Simulation summary

PBEsol predicts that ScPd$_2$Cu (P4/mmm) has a bulk modulus K of 158 GPa.
LDA gives ordered Na$_{0.5}$Li$_{1.5}$Te (P-4m2) a bulk modulus K of 28 GPa.
PBEsol predicts that Hf2V3Ag (R-3m) has a bulk modulus K of 162 GPa.
PBEsol predicts that HfCuSn (F-43m) has a bulk modulus K of 122 GPa.
MACE-MPA-0 (machine-learned potential) gives K$_2$Sn$_2$PSb (P3m1) a bulk modulus K of 24 GPa.
PBEsol gives Cd3HgSeS2Te (Cm) a bulk modulus K of 51 GPa.
PBEsol predicts that TaNiSi (C2/m) has a bulk modulus K of 234 GPa.
GFN1-xTB (tight binding) predicts that SnSi$_5$ (P2/m) has a bulk modulus K of 78 GPa.
PBEsol gives MgCd3HgS5 (R3m) a bulk modulus K of 60 GPa.
PBEsol predicts that Y$_3$NiCu$_2$Al$_3$ (P-62m) has a bulk modulus K of 93 GPa.
PET-OMat-S (machine-learned potential) predicts that MgIn$_2$Sc$_3$Cu$_6$ (Immm) has a bulk modulus K of 89 GPa.
PET-OMat-S (machine-learned potential) gives Mg$_2$CuGa$_3$ (Pmm2) a bulk modulus K of 59 GPa.